Simulation summary

Q: What does PBEsol give for SiC (No. 156) (+1.12% shear deformation between [0001] and [11̄00])?
A: The E_strained − E_unstrained is 0.645 meV per atom and the shear stress τ is 1.784 GPa.

Q: What does PBE+D3(BJ) give for WS₂ (No. 194) (biaxial ε_∥ = -0.5%, (0001) plane)?
A: The E_strained − E_unstrained is 0.909 meV per atom and the average of the two in-plane principal stresses (tension taken as positive) is -1.547 GPa.

Task: estimate the SevenNet-l3i5 (machine-learned potential) result for HfTa3NbC5 (I4mm) (+1.5% biaxial strain in the (100) plane).
Answer: E_strained − E_unstrained 8.505 meV per atom and average of the two in-plane principal stresses (tension taken as positive) 7.733 GPa

Q: What does LDA give for wurtzite CdS (biaxial ε_∥ = +1.2%, (0001) plane)?
A: The E_strained − E_unstrained is 2.107 meV per atom and the average of the two in-plane principal stresses (tension taken as positive) is 1.228 GPa.

Q: What does r²SCAN give for Zr6TiGeO16 (C2) (-3.6% biaxial strain in the (001) plane) (remark: doubtful)?
A: The E_strained − E_unstrained is 24.55 meV per atom.

Task: estimate the MACE-MPA-0 (machine-learned potential) result for Pd₅Pt₃Ge₈ (No. 6) (biaxial ε_∥ = -0.5%, (100) plane).
Answer: E_strained − E_unstrained 0.397 meV per atom and average of the two in-plane principal stresses (tension taken as positive) -0.766 GPa

Q: What does PBEsol give for alpha-PbO₂ (No. 60) (biaxial ε_∥ = -1%, (100) plane)?
A: The E_strained − E_unstrained is 1.112 meV per atom and the average of the two in-plane principal stresses (tension taken as positive) is -1.026 GPa.

Q: What does PET-OMat-S (machine-learned potential) give for Cd₂CaP₂ (No. 164) (biaxial ε_∥ = +2%, (0001) plane)?
A: The E_strained − E_unstrained is 7.045 meV per atom and the average of the two in-plane principal stresses (tension taken as positive) is 2.387 GPa.

Task: estimate the PBEsol result for ordered Ga₀.₅Al₀.₅P (No. 31) (ε_biax = +3% in the (001) plane, all other strains zero).
Answer: E_strained − E_unstrained 20.31 meV per atom and average of the two in-plane principal stresses (tension taken as positive) 5.134 GPa

Task: estimate the PET-OMat-S (machine-learned potential) result for TiCsICl₂ (No. 123) (ε = -2.25% along [100], all other strain components zero).
Answer: E_strained − E_unstrained 2.323 meV per atom and uniaxial stress (tension positive) -1.112 GPa

Task: estimate the GFN1-xTB (tight binding) result for ordered Si₀.₅Ge₀.₅ (No. 25) (biaxial ε_∥ = +3%, (001) plane).
Answer: E_strained − E_unstrained 14.09 meV per atom and average of the two in-plane principal stresses (tension taken as positive) 3.138 GPa

Q: What does rev-vdW-DF2 give for MoPtTe₄ (No. 187) (ε_biax = +2% in the (0001) plane, all other strains zero) (remark: doubtful)?
A: The E_strained − E_unstrained is 6.134 meV per atom.

Q: What does CHGNet 0.3.0+D3(BJ) (machine-learned potential) give for ordered Mo₀.₇₅W₀.₂₅S₂ (No. 25) (biaxial ε_∥ = -0.8%, (010) plane)?
A: The E_strained − E_unstrained is 1.632 meV per atom and the average of the two in-plane principal stresses (tension taken as positive) is -1.833 GPa.

Task: estimate the PBEsol result for orthorhombic perovskite TiBaO₃ (biaxial ε_∥ = +3%, (001) plane) (remark: doubtful).
Answer: E_strained − E_unstrained 22.27 meV per atom

Q: What does SevenNet-0+D3(BJ) (machine-learned potential) give for SnMgN₂ (No. 160) (under uniaxial strain of +3% in the [0001] direction)?
A: The E_strained − E_unstrained is 7.924 meV per atom and the uniaxial stress (tension positive) is 5.927 GPa.

Q: What does PBEsol give for ordered In₀.₇₅Ga₀.₂₅N (No. 8) (biaxial ε_∥ = -2.4%, (100) plane)?
A: The E_strained − E_unstrained is 15.18 meV per atom and the average of the two in-plane principal stresses (tension taken as positive) is -7.077 GPa.